Computed values

YMgGa (P6̄2m), neutral V_Mg defect, Mg-rich
functional: r²SCAN
formation energy: 1.66 eV

D03 Fe₃Co, neutral V_Co defect, Co-rich
functional: r²SCAN
formation energy: 3.03 eV

iron monoboride (FeB) (Cmcm), neutral V_B defect, B-rich
functional: r²SCAN
formation energy: 0.74 eV

Sc2Fe3Si (P63/mmc), neutral Si vacancy, Si-rich
functional: r²SCAN
formation energy: 4.13 eV

HfSnS3 (Pnma), neutral S vacancy, site 4c at 0.27 0.25 0.22, S-rich
functional: r²SCAN+rVV10
formation energy: 2.90 eV

YNiAl₄Ge₂ (R3̄m), neutral V_Y defect, Y-rich
functional: r²SCAN
formation energy: 4.14 eV

CsCl-type ScZn, neutral V_Zn defect, Zn-rich
functional: r²SCAN
formation energy: 1.75 eV

K3Dy2YTe6 (C2/m), neutral Dy vacancy, Dy-rich
functional: r²SCAN+rVV10
formation energy: 7.42 eV